Simulation summary

formula, symmetry, system, functional, result
spinel Cu₂GeO₄, I4₁/amd, -, r2SCAN+U, calculated Kane energy at the minimum direct band gap 0.00 eV; calculated optical absorption edge minus bandgap 0.06 eV; Δn(589 nm) 0.488; RI at 589 nm 2.40
Te3 Y2, Fddd, -, r²SCAN, calculated Kane energy at the minimum direct band gap 0.00 eV
O6 Sc1 V2, Cm, -, r2SCAN+U, calculated Kane energy at the minimum direct band gap 0.03 eV; calculated optical absorption edge minus bandgap 0.02 eV; Δn(589 nm) 0.185; RI at 589 nm 2.56
MnIn2F6, Imma, -, r2SCAN+rVV10, calculated Kane energy at the minimum direct band gap 0.04 eV
Br9 Rb2 Ta3, C2/m, -, r²SCAN, calculated Kane energy at the minimum direct band gap 0.00 eV
Ag2 Se4 Si1 Sr1, I222, -, r2SCAN+rVV10, calculated Kane energy at the minimum direct band gap 0.06 eV
Bi1 Cu1 P2 Se6, R3̄, "gap: HSE06, wavelength: 589, thickness: 500", r2SCAN+rVV10, calculated Kane energy at the minimum direct band gap 0.00 eV
TaO(PO4), Pnma, -, r²SCAN, calculated Kane energy at the minimum direct band gap 0.00 eV